Computed values

Formula & Space group & System & Method & Remark & Result & measured \\
\hline
Cu$_{4}$CdHgSn$_{2}$Se$_{4}$Te$_{4}$ & Amm2 & - & PBEsol & - & mean atomic volume 26.7 Å³/atom & - \\
χ-WCo$_{3}$ & - & +1.6% biaxial strain in (10$\bar{1}$0), no Poisson relaxation & r2SCAN & - & magnetic moment 0.48 μB/atom & - \\
MnFe$_{3}$Ni$_{12}$ & P4/mmm & uniaxial [110] strain of -0.5% & PBEsol & - & strain averaged over the two transverse directions 0.136 % & - \\
MgLa$_{2}$MoO$_{6}$ & R$\bar{3}$ & - & PBEsol+SOC & - & magnetic moment 0.20 μB/atom & - \\
BeZn$_{2}$SSe$_{2}$ & Imm2 & - & PBEsol & - & mean atomic volume 19.4 Å³/atom & - \\
MnAl$_{3}$ & P4$_{2}$/mnm & +1.6% biaxial strain in (001), no Poisson relaxation & PBEsol & - & average nearest-neighbor distance 2.438 Å; shortest Mn nearest-neighbour distance 2.437 Å; maximum first-shell bond length around manganese 2.505 Å & - \\
Ti$_{2}$Pt$_{3}$Ni$_{3}$ & Pmmm & uniaxial [010] strain of +1% & r2SCAN & doubtful: the average over energy may be far from the value at the Fermi level itself, and can even change the other way & average DOS within approximately ±0.2 eV of the Fermi level 0.296 states/eV per atom & - \\
Cd$_{3}$PbSeTe$_{3}$ & P3m1 & - & GW (G0W0 from HSE06) & - & calculated E$_{g}$^dir 1.580 eV & - \\
C$_{2}$H$_{8}$FN$_{4}$O$_{4}$P & Cc & uniaxial [001] strain of -0.8% & DD-r2SCANH & - & calculated E$_{g}$^dir 9.313 eV & - \\
Hf$_{5}$Sb & Cmmm & at p = 0.5 GPa & PBEsol & - & average DOS within approximately ±0.2 eV of the Fermi level 0.975 states/eV per atom & - \\
VCr$_{2}$AlB$_{4}$ & Pmmm & - & SevenNet-l3i5 (machine-learned potential) & without LO-TO splitting & highest-frequency Γ mode without LO–TO splitting 910 cm-1 & - \\
WSe2 & P-6m2 & +1.5% biaxial strain in the (0001) plane & TM & - & electron effective mass m* 0.54 m_e & - \\
Sb8Se9 & R-3m & +2% biaxial strain in the (0001) plane, other dimensions held & rev-vdW-DF2 & - & E(ε) − E(0) 7.123 meV/atom; mean in-plane stress σ$_{∥}$ (positive = tensile) 2.036 GPa & - \\
gallium tantalate (GaTaO$_{4}$) & C2/m & - & r2SCAN & doubtful & electron effective mass m* 1.51 m_e & - \\
Sc2S3 & R-3m & - & TASK & - & E$_{onset}$ (α = 10 μm⁻¹) 3.257 eV; reflectance R at λ = 589 nm 19.96 %; refractive index at 589 nm 2.615; k (589 nm) 0.000; refractive index at 193 nm 1.610; k (193 nm) 1.433 & - \\
Ca$_{2}$MgAg$_{4}$Zn$_{3}$ & P$\bar{4}$m2 & - & PBEsol & - & enthalpy of formation -0.21 eV per atom & - \\
Ti$_{2}$Al$_{2}$C$_{3}$ & C2/m & fixed Hf$_{2}$Al$_{2}$C$_{3}$ cell & r2SCAN & - & average nearest-neighbor distance 2.044 Å; ⟨d⟩ from the Ti site to its 5 NNs 2.250 Å & - \\
BaSrHgPb & F$\bar{4}$3m & - & LDA & - & minimum optical phonon frequency ω$_{min}$ at the Γ point (imaginary modes negative) 41.96 cm-1 & - \\
La$_{6}$Cu$_{2}$ZnAg$_{3}$ & I4mm & - & HSE06 & - & average DOS within approximately ±0.4 eV of the Fermi level 0.804 states/eV per atom & - \\
B2 calcium oxide & - & - & AFQMC & - & K$_{0}$ 120 GPa & bulk modulus = 130 GPa (B2, 298 K, high-pressure phase, extrapolated to zero pressure, X-ray compression) \\
RaCaScBiO6 & F-43m & - & LAK & - & enthalpy of formation -2.54 eV per atom & - \\
Ba$_{2}$CaMoO$_{6}$ & C2/m & - & PBEsol & doubtful: two programs disagree under PBEsol & m$_{h}$* (harmonic average over directions) 4.585 m_e & - \\
ScPdSn2 & P4/nmm & - & r2SCAN & - & enthalpy of formation -0.60 eV per atom & - \\
Nb$_{6}$FeBi$_{2}$ & P$\bar{6}$2m & - & PET-OMat-S (machine-learned potential) & - & enthalpy of formation 0.16 eV per atom & - \\